Simulation summary

1. the reaction Ni(CO)4* → Ni(CO)3* + CO* on Ni/Si-terminated NiSi(111) precovered with 2.6 H per nm², 1.16 nm² cell: harmonic transition-state theory on rev-vdW-DF2 (remark: this method missed its lab check on clean surfaces' barriers; an adsorbed state may be short-lived; only an estimate, as no saddle converged; may be too fast, as any rise to the separated fragments isn't counted) base-10 logarithm of the forward reaction rate constant in s⁻¹ at 200 °C 11.8, base-10 logarithm of the forward reaction rate constant in s⁻¹ at 300 °C 11.9, base-10 logarithm of the forward reaction rate constant in s⁻¹ at 400 °C 12.0
2. 2H-tungsten disulfide, lithium atom occupying a tungsten lattice site (LiW): r2SCAN+rVV10 with HSE06 band edges (remark: a charge may not be stable; an unsure finite-size correction) (2-/3-) thermodynamic transition level above the valence band edge 1.56 eV, (2-/3-) thermodynamic transition level below the conduction band edge 0.02 eV
3. P21/c monoclinic phase of Hf$_{0.5}$Zr$_{0.5}$O$_{2}$ with Ce dopants occupying 12.5% of cation sites, stress-free, one quasi-random Hf14Zr14Ce4O64 cell: r2SCAN+rVV10 effective coordination number (ECN) of O 3.4, average bond length of O 2.151 angstrom
4. amorphous InGaZnO$_{4}$ (a-InGaZnO$_{4}$), Zn atom (bonded to 4 O; 2.78 Å from the defect) at an O vacancy holding one H (charge +1; as H on metal; the missing O was bonded to 1 Ga and 2 Zn; nearest metals Zn at 1.9 Å, Zn at 2.1 Å, Ga at 2.1 Å, Zn at 2.8 Å and In at 3.3 Å): r²SCAN (remark: such values missed their lab check; a learned potential made the glass; includes a lasting rearrangement of the glass) QCC C_Q for Zn-67 8.3 MHz, η (EFG) 0.48
5. trifluoroacetylacetone (enol) adsorbed on fluorinated monoclinic HfO2(-111), with 18.3 F per nm², coverage 0.76 per nm², intact: r2SCAN+rVV10 (remark: the surface is metastable, as it has a lower form; a bond of the surface opens) substrate deformation energy E$_{def}$,sub 1.35 eV, E(adsorbate in adsorbed geometry) − E(relaxed free adsorbate) 0.85 eV, interaction energy between the distorted adsorbate and distorted surface -3.51 eV, nonlocal dispersion component of E$_{ads}$ -0.41 eV
6. electron-impact dissociative attachment of NH$_{2}$F gas forming NHF and H⁻: CCSD(T)//ωB97X-D3(BJ) (remark: not checked against measurements) thermochemical onset at 0 K 3.10 eV
7. gaseous HfCp⁻, triplet, anion of: (cyclopentadienyl)hafnium: ωB97X-D3(BJ) (remark: more diffuse functions might bind the anion more) ZPVE 2.224 eV
8. RuO on the (10$\bar{1}$1) surface of ruthenium: optB88-vdW//rev-vdW-DF2 (remark: the same calculation in rev-vdW-DF2 missed its lab check) reaction energy of formation from solid ruthenium, gaseous H$_{2}$O and gaseous H$_{2}$ 0.29 eV
9. amorphous mixed oxide of indium, gallium and zinc in the atomic proportions 2:1:2, O atom (neighbours Ga at 1.86 Å (which has 5 O), Ga at 1.91 Å (5 O), In at 2.15 Å (5 O)), defect-free, quenched sample 1, 1 eV broadening, energy scale calibrated to ZnO's measured peak: r2SCAN with a full core hole (remark: such values missed their lab check; a learned potential made the glass) photon energy at which the O K-edge absorption cross section first reaches 0.25 Mb 532.21 eV, center of gravity of the O K-edge absorption from 528 to 548 eV 538.93 eV, O K-edge XANES peak energy (peak 1 of 3) 534.6 eV, position of the 2nd of 3 oxygen K-edge absorption peaks 538.2 eV, photon energy at the 3rd of 3 O K-edge absorption maxima 541.7 eV
10. InF$_{3}$ surface with (01$\bar{1}$2) orientation, reaction In(CO)* + CO(g) → In(CO)2* at a top In atom (originally bonded to 6 F), 1.17 nm² cell: r2SCAN+rVV10 (remark: not checked against measurements; a state may be metastable) reaction energy of ligand uptake 0.83 eV
11. amorphous In-Ga-Zn oxide (In:Ga:Zn = 2:2:1), O atom (bonded to 2 In and 2 Ga; to 1 In and 2 Ga without the defect; 2.69 Å from the defect) at interstitial H (charge -1; as H on metal; nearest metals Ga at 1.7 Å, Zn at 1.7 Å, In at 3.0 Å, Ga at 3.0 Å and In at 3.2 Å): HSE06 on r2SCAN geometries (remark: such values missed their lab check; a learned potential made the glass; usually not the lowest form at this charge; includes a lasting rearrangement of the glass) ¹⁷O quadrupolar coupling constant C_Q 3.16 MHz
12. first transition state in the aqueous cleavage of the Si-N bond of SiH(OH)2-NHSiH3 (a cluster model of silicon nitride) by F⁻, 3 further explicit waters, etchant at 1 mol/L, associative path; at this point: Si-F forms: ωB97M-V/SMD//B3LYP-D4 Wiberg index of the scissile Si–N bond to the leaving group 0.78, intrinsic atomic orbital partial charge on the central silicon atom 1.64 e, charge of the departing N atom in the intrinsic atomic orbital basis -1.20 e, Wiberg bond index (WBI) for the incipient Si–F bond 0.13